DFT results

crystal & space group & system & method & result \\
\hline
Pb2TiHfO6 & Pmm2 & (001)-plane biaxial strain: -3% & PET-OMat-S (machine-learned potential) & energy relative to the unstrained cell 9.170 meV/atom; mean in-plane stress, positive in tension -2.582 GPa \\
Bi2O3 & Fdd2 & (010)-plane biaxial strain: +2% & GGA-PBEsol & energy relative to the unstrained cell 3.624 meV/atom; mean in-plane stress, positive in tension 1.859 GPa \\
TiWO5 & Pmn21 & -1.6% biaxial strain in the (001) plane & GGA-PBE & energy relative to the unstrained cell 5.004 meV/atom; mean in-plane stress, positive in tension -3.831 GPa \\
MgZn2Te3 & Imm2 & +3% biaxial strain parallel to (001), zero out-of-plane strain & PET-OMAD-S (machine-learned potential) & energy relative to the unstrained cell 14.56 meV/atom; mean in-plane stress, positive in tension 2.453 GPa \\
In5P3As2 & R3m & uniaxial strain ∥ [0001]: +1% & GGA-PBEsol & energy relative to the unstrained cell 0.781 meV/atom; uniaxial stress, positive in tension 0.979 GPa \\
ScInN2 & Cm & +3.6% [001]/[010] shear strain & PET-OMAD-S (machine-learned potential) & energy relative to the unstrained cell 2.117 meV/atom; shear stress 1.282 GPa \\
MgScAlO4 & R3m & (0001)-plane biaxial strain: +1% & rigid-ion Morse (force field) & energy relative to the unstrained cell 1.888 meV/atom; mean in-plane stress, positive in tension 2.772 GPa \\
In2TeS & Fmmm & +1% biaxial strain in the (001) plane & MACE-MPA-0 (machine-learned potential) & energy relative to the unstrained cell 0.982 meV/atom; mean in-plane stress, positive in tension 0.498 GPa \\
Ga2Al3 & C2/m & (001)-plane biaxial strain: -1.2% & PET-MAD-S 1.6 (machine-learned potential) & energy relative to the unstrained cell 1.107 meV/atom; mean in-plane stress, positive in tension -0.957 GPa \\
MoSSe & - & sheet, +3% biaxial strain in its plane & GGA-PBEsol & energy relative to the unstrained cell 23.96 meV/atom; mean in-plane stress, positive in tension 4.201 N/m \\
δ-MoN & P63mc & +0.5% biaxial strain in the (0001) plane & MACE-MPA-0 (machine-learned potential) & energy relative to the unstrained cell 0.770 meV/atom; mean in-plane stress, positive in tension 2.420 GPa \\
HfZrCu2Si4 & P4mm & (001)-plane biaxial strain: +2% & PET-OMat-S (machine-learned potential) & energy relative to the unstrained cell 9.886 meV/atom; mean in-plane stress, positive in tension 4.972 GPa \\